Simulation summary

Task: estimate the PET-OMAD-S (machine-learned potential) result for ZnTlSbBr6 in #149.
Answer: polycrystalline shear modulus in the Voigt-Reuss-Hill approximation 5.29 GPa, Hill Young's modulus EH 14.36 GPa, elastic stiffness constant C11 33.12 GPa, elastic stiffness constant C12 20.18 GPa, elastic stiffness constant C13 14.30 GPa and elastic stiffness constant C33 14.10 GPa